Within HSE06 hybrid DFT, C on Te's site in Bi3SbTe6 in R-3m (an ordered alloy, on the 6c site with 3 Bi neighbours at a mean 3.07 Å) (remark: this charge state isn't settled) is found to have a shortest C–Te bond length, q = +2 of 2.13 Å, an off-center displacement of C (charge state +2) of 0.74 Å, a shortest C–Bi bond length, q = -1 of 2.31 Å, an off-center displacement of C (charge state -1) of 0.98 Å, a shortest C–Bi bond length, q = -2 of 2.24 Å and an off-center displacement of C (charge state -2) of 0.74 Å.